{"compound": "orthorhombic HgK2F4", "space_group": "Fdd2, #43", "method": "r2SCAN+SOC", "magnitude of the valence-band spin splitting [meV]": 28, "SOC-induced conduction-band spin splitting [meV]": 0.00}
{"compound": "orthorhombic Ag6Y5Ba", "space_group": "Cmmm, #65", "method": "DFT-r2SCAN", "imaginary part of the dielectric constant due to interband transitions at 0.5 eV": 74, "imaginary part of the dielectric constant due to interband transitions at 0.75 eV": 44, "imaginary part of the dielectric constant due to interband transitions at 1 eV": 26, "imaginary part of the dielectric constant due to interband transitions at 1.25 eV": 13, "imaginary part of the dielectric constant due to interband transitions at 1.5 eV": 6.9, "imaginary part of the dielectric constant due to interband transitions at 2 eV": 6.5}
{"compound": "BaMnSn2F8", "space_group": "P-1", "method": "r2SCAN+U+rVV10", "incompressibility [GPa]": 34}
{"compound": "orthorhombic Ru2Cs4OCl10", "space_group": "Pbca, #61", "method": "r2SCAN+rVV10", "electron effective mass m_e* along the b direction [mₑ]": 23, "electron effective mass along a [mₑ]": 28}
{"compound": "tetragonal CoCaP", "space_group": "P4/nmm, #129", "method": "r2SCAN+rVV10", "bare Drude plasma energy [eV]": 2.84, "minimum unscreened plasma energy over polarizations [eV]": 2.37, "lowest plasmon frequency [eV]": 15.96, "solar absorptivity of the opaque material [%]": 46, "daylight transmittance of a 10 nm film [%]": 37, "width of the energy range where the principal components of Re ε differ in sign [eV]": 0.00}
{"compound": "tetragonal W4Nb4Ta", "space_group": "I4/mmm, #139", "method": "DFT-r2SCAN", "calculated band-gap energy (incl. SOC) [eV]": 0.00}
{"compound": "monoclinic Au5Cu2La4", "space_group": "P2/m, #10", "method": "DFT-r2SCAN", "La 5d partial density of states at the Fermi level per eV per La atom": 1.15, "La 4f partial density of states at the Fermi level per eV per La atom": 0.13, "Cu 3d partial density of states at the Fermi level per eV per Cu atom": 0.088, "Au 5d partial density of states at the Fermi level per eV per Au atom": 0.062}
{"compound": "La7PtBr12", "space_group": "R-3", "method": "r2SCAN+rVV10", "La 5d partial density of states at the Fermi level per eV per La atom": 0.49, "La 4f partial density of states at the Fermi level per eV per La atom": 0.068, "Pt 5d partial density of states at the Fermi level per eV per Pt atom": 0.11, "Br 4p partial density of states at the Fermi level per eV per Br atom": 0.023}
{"compound": "monoclinic IrGaSrO5", "space_group": "C2/c, #15", "method": "DFT-r2SCAN", "remark": "elastically unstable", "elastic constant C46 [GPa]": 34.7}
{"compound": "PtCu4Ag", "space_group": "P-1", "method": "DFT-r2SCAN", "average volume per atom [Å3/atom]": 13.2}
{"compound": "orthorhombic Cu2AsS3", "space_group": "Cmc21, #36", "method": "DFT-HSE06", "calculated band gap [eV]": 0.00}
{"compound": "monoclinic Pd2Sc3Y4", "space_group": "C2/m, #12", "method": "DFT-r2SCAN", "ρλ figure of merit along the worst transport axis [×10⁻¹⁶ Ω m²]": 57.2}
{"compound": "tetragonal Ga2Th3", "space_group": "P4/mbm, #127", "method": "DFT-r2SCAN", "D_calc [g/cm³]": 10.2}
{"compound": "monoclinic UMg2Rb3S6", "space_group": "C2/m, #12", "method": "r2SCAN+rVV10", "valence band edge splitting ΔE_v between spin channels [eV]": 0.59, "opposite-spin CBM relative to the overall CBM [eV]": 0.37}
{"compound": "Co", "space_group": "P6/mmm", "method": "DFT-r2SCAN", "Co 3d partial density of states at the Fermi level per eV per Co atom": 0.65}
{"compound": "monoclinic La4SiBiSe2", "space_group": "P2/m, #10", "method": "r2SCAN+rVV10", "elastic constant C46 [GPa]": 19.9}
{"compound": "tetragonal thallium(I) periodate", "space_group": "I41/a, #88", "method": "r2SCAN+SOC", "magnitude of the valence-band spin splitting [meV]": 0.00, "spin-splitting parameter α of the valence band [eV Å]": 0.00, "SOC-induced conduction-band spin splitting [meV]": 0.00, "spin-splitting strength α in the conduction band [eV Å]": 0.00}
{"compound": "Zr4N3", "space_group": "I4/mmm", "method": "DFT-r2SCAN", "ρλ figure of merit along the worst transport axis [×10⁻¹⁶ Ω m²]": 15.0}
{"compound": "cubic CABB", "space_group": "Fm-3m, #225", "method": "r2SCAN+rVV10 shifted to the HSE06 gap", "optical absorption coefficient for vertical transitions at a wavelength of 589 nm [per μm]": 0.00, "ideal solar cell efficiency for a 0.5 μm thick absorber with direct absorption only [%]": 1.7}
{"compound": "orthorhombic Ga5MnSc3", "space_group": "Amm2, #38", "method": "DFT-r2SCAN", "density of states at the Fermi level [per eV per atom]": 0.57}
{"compound": "monoclinic Y2CF", "space_group": "P2/m, #10", "method": "DFT-r2SCAN", "elastic constant C46 [GPa]": 7.9}
{"compound": "Zr3RhPd2", "space_group": "Cmmm", "method": "DFT-r2SCAN", "width of the energy range where the principal components of Re ε differ in sign [eV]": 0.00, "mean imaginary part of the interband dielectric function from 800 to 2500 nm": 42}
{"compound": "trigonal RhCrPtO6", "space_group": "P-31c, #163", "method": "DFT-HSE06", "calculated spin-resolved band gap (one channel) [eV]": 2.57}
{"compound": "rhombohedral NaBrF6", "space_group": "R-3, #148", "method": "DFT-r2SCAN", "m* of holes parallel to the (001) plane [mₑ]": 45, "hole eff. mass (c direction) [mₑ]": 12}
{"compound": "monoclinic Ag5SbSe5", "space_group": "C2/m, #12", "method": "DFT-r2SCAN", "mean atoms-in-molecules (AIM) basin volume for Ag [Å³]": 21.6, "mean atoms-in-molecules (AIM) basin volume for Sb [Å³]": 19.9, "mean atoms-in-molecules (AIM) basin volume for Se [Å³]": 24.7}
{"compound": "tetragonal Rh4VHf5", "space_group": "P4/mmm, #123", "method": "DFT-r2SCAN", "absolute local spin moment on V including SOC [μB]": 1.81}
{"compound": "rhombohedral RhMn3S6", "space_group": "R-3, #148", "method": "DFT-r2SCAN", "modulus of rigidity (G) [GPa]": 32.6, "E-modulus [GPa]": 83.9, "ν": 0.29, "D_calc [g/cm³]": 4.37, "B [GPa]": 65.8, "universal anisotropy index A^U": 0.30}
{"compound": "orthorhombic Zn6CuTi2", "space_group": "Cmmm, #65", "method": "DFT-r2SCAN", "mean net atomic charge of Ti from Bader analysis [e]": 1.29, "mean net atomic charge of Cu from Bader analysis [e]": -0.47, "mean net atomic charge of Zn from Bader analysis [e]": -0.35}
{"compound": "Fe5RhIr2", "space_group": "I4/mmm", "method": "DFT-r2SCAN", "V_zz at the Rh nucleus [×10²¹ V/m²]": -1.72, "rhodium electric field gradient (EFG) asymmetry parameter": 0.00}
{"compound": "monoclinic Zn2Au7Ag3", "space_group": "P2/m, #10", "method": "DFT-r2SCAN", "imaginary part of the dielectric constant due to interband transitions at 0.5 eV": 109, "imaginary part of the dielectric constant due to interband transitions at 0.75 eV": 55, "imaginary part of the dielectric constant due to interband transitions at 1 eV": 37, "imaginary part of the dielectric constant due to interband transitions at 1.25 eV": 29, "imaginary part of the dielectric constant due to interband transitions at 1.5 eV": 18, "imaginary part of the dielectric constant due to interband transitions at 2 eV": 7.0}
{"compound": "orthorhombic Ga6Cu6La", "space_group": "Immm, #71", "method": "DFT-r2SCAN", "λ_dip (reflectance) [nm]": 720, "minimum reflectance of the dip [%]": 61}
{"compound": "monoclinic PuCuBr5", "space_group": "C2/c, #15", "method": "r2SCAN+rVV10", "local magnetic moment on Cu [μB]": -0.23, "local magnetic moment on Pu [μB]": 4.30}